Simulation summary

ωB97M-V//r²SCAN+rVV10 with a CCSD(T) cluster correction run on SiO₂(101) (α-cristobalite) with a surface hydroxyl density of 4.9 nm⁻² in the form of single silanols, etch step (*NH)2(*O)SiF + HF(g) + H2O(g) → (*NH)(*O)SiF2···*NH2 + H2O(g) (HF adding across the Si-N back bond, with H2O as the proton's relay; NH in place of two of the site's O neighbours), 1.63 nm² cell (remark: not checked against measurements) finished: total co-adsorption energy of the two molecules in the initial state, negative for binding = -1.10 eV, ΔE (separated reactants → separated products) = -0.25 eV, ΔE_rxn (separated reactants → adsorbed products, before desorption) = -0.79 eV